Computed values

hafnium disulfide (HfS2), free-standing 2D crystal; optB86b-vdW; electron affinity: 6.0 eV
selenium (Se) [Pm-3m]; RPBE; density of states within about 0.4 eV of the Fermi level: 0.512 states/eV per atom
ZrPtGe [F-43m], Ag substituting for Pt, 1 in 8; PBE (remark: doubtful); net spin moment of the cell: 0.304 μB; largest spin moment on one atom: 0.016 μB
ordered W0.5Mo0.5Pt [Pmm2]; rSCAN; density of states within about 0.4 eV of the Fermi level: 0.597 states/eV per atom; shear modulus (Hill average): 153.2 GPa; Young's modulus (Hill average): 394.9 GPa; Poisson's ratio (Hill average): 0.288
ordered In0.5Al0.5Sb(11-20) surface [P3m1], d_slab = 8.9 Å; PET-OMat-S (machine-learned potential); surface energy: 0.4 J/m2
ordered Hf0.5Zr0.5Se2 [I-4m2], neutral V_Zr center, 30-atom supercell; PBE; theoretical widest gap near the Fermi level: 0.378 eV; theoretical gap between filled and empty levels: 0.000 eV
BaSrZrTiO6 [F-43m]; WC; formation energy: -3.3 eV/atom
tetrataenite (FeNi), (110)-oriented surface, d_slab = 5.2 Å; PBEsol; mean distance to the nearest neighbour: 2.448 Å; distance between the film's outermost nuclei: 3.482 Å; shortest distance between two atoms: 2.434 Å
Ti2SO(010) surface [Imm2], d_slab = 12.2 Å; PBEsol (remark: doubtful: the cells may differ in a second way, such as a distortion that only some of them made, so their differences needn't come from the stated change); surface energy: 1.1 J/m2
LiFeP(100) surface [P4/nmm], d_slab = 7.3 Å; SevenNet-0 (machine-learned potential); surface energy: 1.2 J/m2
LiH2N [C2], S_N center, 1-in-8 replacement; PBEsol; net spin moment of the cell: 1 μB; largest spin moment on one atom: 0.232 μB
YTaC2(10-10) surface [R-3m], d_slab = 3.8 Å; LDA; mean distance to the nearest neighbour: 1.946 Å; distance between the film's outermost nuclei: 3.396 Å; shortest distance between two atoms: 1.574 Å